{"compound": "α-Al₂O₃", "space_group": "#167", "system": "nitrogen-for-oxygen substitution next to a zirconium-for-aluminum substitution (NO–ZrAl), charge -1, spin 1/2, about C1 symmetry, nucleus: Zr with 1 N at 2.06 Å and 5 O at 2.07 to 2.22 Å, part of the defect and with the most spin", "method": "HSE06 hybrid DFT", "remark": "hardly checked against measurements for such a metal; the orbital term is left out, and may be large; the isotropic part lacks core polarization", "⁹¹Zr anisotropic hyperfine coupling constant b (A∥ = a + 2b) [MHz]": 26.4}
{"compound": "monoclinic ZrO₂", "space_group": "#14", "system": "fluorine-for-oxygen substitution next to an yttrium-for-zirconium substitution (FO–YZr), charge +1, spin 1/2, on the O site with 3 Zr at a mean 2.09 Å, about C1 symmetry, nucleus: Zr with 7 O at 2.06 to 2.27 Å, 4.3 Å from the atom with the most spin", "method": "HSE06 hybrid DFT", "remark": "the isotropic part lacks core polarization", "⁹¹Zr anisotropic hyperfine coupling constant b (A∥ = a + 2b) [MHz]": -0.45}
{"compound": "HfZrO4", "space_group": "Pc", "system": "C on O's site next to W on Hf's site, polar orthorhombic phase, Hf and Zr in alternate (001) planes, charge -1, spin 1/2, on the O site with 1 Hf and 2 Zr at a mean 2.11 Å, about C1 symmetry, nucleus: Zr with 6 O at 2.10 to 2.28 Å and 1 C at 2.15 Å, 3.53 Å from the atom with the most spin", "method": "r2SCAN on HSE06 geometries", "remark": "hardly checked against measurements for such a metal; the isotropic part lacks core polarization; in a test radical the isotropic part was over 25% off the all-electron value", "⁹¹Zr anisotropic hyperfine coupling constant b (A∥ = a + 2b) [MHz]": 0.90}
{"compound": "ZrSiO4", "space_group": "I41/amd", "system": "P on Si's site next to a vacancy of Zr, charge 0, spin 1/2, about C1 symmetry, nucleus: Zr with 8 O at 1.97 to 2.38 Å, 2.38 Å from the atom with the most spin", "method": "DD-PBE0 on HSE06 geometries", "remark": "this charge is never the stable one; the isotropic part lacks core polarization", "⁹¹Zr anisotropic hyperfine coupling constant b (A∥ = a + 2b) [MHz]": 0.32}
{"compound": "β-Ga2O3", "space_group": "C2/m", "system": "Ca on Ga's site next to Zr on Ga's site, charge +1, spin 1/2, on the Ga site with 6 O at a mean 2.00 Å and the Ga site with 6 O at a mean 2.00 Å, about C1 symmetry, nucleus: Zr with 6 O at 1.96 to 2.18 Å, part of the defect, 5.15 Å from the atom with the most spin", "method": "PBEsol on HSE06 geometries", "remark": "the isotropic part lacks core polarization", "⁹¹Zr anisotropic hyperfine coupling constant b (A∥ = a + 2b) [MHz]": -0.05}
{"compound": "monoclinic HfO₂", "system": "zirconium-for-hafnium substitution next to interstitial oxygen (Zr_Hf–Oᵢ), charge -1, spin 1/2, about C1 symmetry, nucleus: Zr with 8 O at 2.06 to 2.38 Å, part of the defect, 2.35 Å from the atom with the most spin", "method": "r2SCAN on HSE06 geometries", "remark": "this charge is never the stable one; the isotropic part lacks core polarization; in a test radical the isotropic part was over 25% off the all-electron value", "⁹¹Zr anisotropic hyperfine coupling constant b (A∥ = a + 2b) [MHz]": -0.39}
{"compound": "wurtzite AlN", "space_group": "#186", "system": "magnesium-for-aluminum substitution next to a zirconium-for-aluminum substitution (MgAl–ZrAl), charge +1, spin 1/2, about Cs symmetry, nucleus: Zr with 5 N at 2.03 to 2.91 Å, part of the defect, 5.03 Å from the atom with the most spin", "method": "DD-PBE0 on HSE06 geometries", "remark": "rough, as it's sensitive to the k-mesh; the isotropic part lacks core polarization", "⁹¹Zr anisotropic hyperfine coupling constant b (A∥ = a + 2b) [MHz]": -0.78}